{"compound": "trigonal Ca2CN2F2", "space_group": "P-3m1, #164", "method": "HSE06+D3", "formation enthalpy [eV/atom]": -2.33}
{"compound": "tetragonal ZrCd2O4", "space_group": "P4322, #95", "method": "HSE06 hybrid DFT", "formation enthalpy [eV/atom]": -2.12}
{"compound": "Ca2CuBe2P3", "space_group": "P63/mmc", "method": "r²SCAN+rVV10", "formation enthalpy [eV/atom]": -0.89}
{"compound": "rhombohedral CeRbTe2", "space_group": "R-3m, #166", "method": "r²SCAN+rVV10", "formation enthalpy [eV/atom]": -1.67}
{"compound": "orthorhombic CoNd2S", "space_group": "Cmcm, #63", "method": "r2SCAN meta-GGA", "formation enthalpy [eV/atom]": -1.16}
{"compound": "NbICl3", "space_group": "Immm", "method": "r²SCAN+rVV10", "formation enthalpy [eV/atom]": -1.35}
{"compound": "Ag2InGaS4", "space_group": "I-4", "method": "r2SCAN meta-GGA", "formation enthalpy [eV/atom]": -0.60}
{"compound": "orthorhombic CuSm3O", "space_group": "Cmcm, #63", "method": "r2SCAN meta-GGA", "formation enthalpy [eV/atom]": -1.31}
{"compound": "mullite-type Ga4Bi2O9", "method": "r²SCANh", "formation enthalpy [eV/atom]": -1.85}
{"compound": "Y3O4Cl", "space_group": "Cmcm", "method": "r2SCAN meta-GGA", "formation enthalpy [eV/atom]": -3.70}
{"compound": "orthorhombic NbIBr3", "space_group": "Immm, #71", "method": "r²SCAN+rVV10", "formation enthalpy [eV/atom]": -0.94}
{"compound": "trigonal Zn2SrAs2", "space_group": "P-3m1, #164", "method": "r2SCAN meta-GGA", "formation enthalpy [eV/atom]": -0.81}
{"compound": "caesium silver indium chloride double perovskite", "method": "r2SCAN meta-GGA", "formation enthalpy [eV/atom]": -1.69}
{"compound": "rhombohedral HfZnO3", "space_group": "R-3c, #167", "method": "r2SCAN meta-GGA", "formation enthalpy [eV/atom]": -2.86}
{"compound": "triclinic Ni3ZnB4O10", "space_group": "P1, #1", "method": "r²SCAN+U", "formation enthalpy [eV/atom]": -2.09}
{"compound": "Cu2MgSiTe3S", "space_group": "Cm", "method": "r2SCAN meta-GGA", "formation enthalpy [eV/atom]": -0.44}
{"compound": "orthorhombic SnTi3N", "space_group": "Cmcm, #63", "method": "r2SCAN meta-GGA", "formation enthalpy [eV/atom]": -1.08}
{"compound": "rhombohedral SnCa3N3", "space_group": "R-3, #148", "method": "r2SCAN meta-GGA", "formation enthalpy [eV/atom]": -0.81}
{"compound": "cubic niobium(II) oxide", "space_group": "Pm-3m, #221", "method": "r2SCAN meta-GGA", "formation enthalpy [eV/atom]": -2.22, "experiment": "formation enthalpy = -419.66 kJ/mol, or -2.1747 eV/atom (NaCl type with ordered vacancies, single crystal, 298.15 K, emf equilibria)"}
{"compound": "monoclinic MoTaTi", "space_group": "C2/m, #12", "method": "r2SCAN meta-GGA", "formation enthalpy [eV/atom]": -0.13}
{"compound": "orthorhombic RhGdTe", "space_group": "Pnma, #62", "method": "r2SCAN meta-GGA", "formation enthalpy [eV/atom]": -1.10}
{"compound": "Cd4TeSeS2", "space_group": "I-4", "method": "HSE06 hybrid DFT", "formation enthalpy [eV/atom]": -0.71}
{"compound": "zinc-blende InAs", "space_group": "F-43m", "method": "r²SCAN+rVV10", "formation enthalpy [eV/atom]": -0.36, "experiment": "formation enthalpy = -0.299 eV/atom (ZnS type, 298 K)"}
{"compound": "θ-dinickel silicide", "space_group": "P63/mmc, #194", "method": "DFT (PBEsol)", "formation enthalpy [eV/atom]": -0.58, "experiment": "Ni2Si (Pnma): formation enthalpy = -33.6 kcal/mol (298 K)"}